When the (010) surface of Hf2TiC3 (space group Cmmm) (20.3 Å film) is calculated with DFT (PBEsol), the vacuum work function is 4.3 eV.

When an atomically thin sheet of ZrCl (space group R-3m) (layer count 1) is calculated with DFT-LDA, the vacuum work function is 4.1 eV.

When the (1 1 1) surface plane of Ti3Sn (space group Pm-3m) (4.8 Å thick film) is calculated with DFT (PBE), the vacuum work function is 4.2 eV.

When an atomically thin sheet of BiVS2Se2 (space group Pm) (layer count 1) is calculated with vdW-DF-C09, the vacuum work function is 5.5 eV.